Formula	Symmetry	Method	Ge-site V_zz [×10²¹ V/m²]	EFG asymmetry parameter η at the Ge site	Absolute value of eQV_zz/h at the germanium nucleus [MHz]	Frequency of the uppermost Ge NQR line [MHz]
Fe4GeO8	C2/m	r2SCAN+U	-8.58	0.61	40.6	6.57